{"formula": "LiOs₄Ta₃", "sg": "P4/mmm", "xc": "r2SCAN meta-GGA", "bulk modulus B [GPa]": 269}
{"formula": "AlAsO₈Zr₂", "sg": "I4̄", "xc": "r2SCAN meta-GGA", "bulk modulus B [GPa]": 223}
{"formula": "Co₇GeSc₄", "sg": "P3̄m1", "xc": "r2SCAN meta-GGA", "bulk modulus B [GPa]": 135}
{"formula": "BaMo₃O₁₈Sr₈", "sg": "P1", "xc": "r2SCAN meta-GGA", "bulk modulus B [GPa]": 100}
{"formula": "RuSbTe", "sg": "Pnma", "xc": "r2SCAN meta-GGA", "bulk modulus B [GPa]": 90}
{"formula": "MoScW₂", "sg": "P4/nmm", "xc": "r2SCAN meta-GGA", "bulk modulus B [GPa]": 153}
{"formula": "BaBi₄Cs₆O₁₈Zr₄", "sg": "P2/m", "xc": "r2SCAN meta-GGA", "bulk modulus B [GPa]": 44}
{"formula": "As₅Ge₂Tc₅", "sg": "P4̄n2", "xc": "r²SCAN+rVV10", "bulk modulus B [GPa]": 179}
{"formula": "LiLa5Si4ON10", "sg": "P1", "xc": "r2SCAN meta-GGA", "bulk modulus B [GPa]": 143}
{"formula": "Sc4Ta2C5", "sg": "P-3m1", "xc": "r2SCAN meta-GGA", "bulk modulus B [GPa]": 166}
{"formula": "NiO₂₈PTi₇V₇", "sg": "P1", "xc": "r²SCAN+U", "bulk modulus B [GPa]": 128}
{"formula": "AuRuTa₂", "sg": "P4/nmm", "xc": "r2SCAN meta-GGA", "bulk modulus B [GPa]": 215}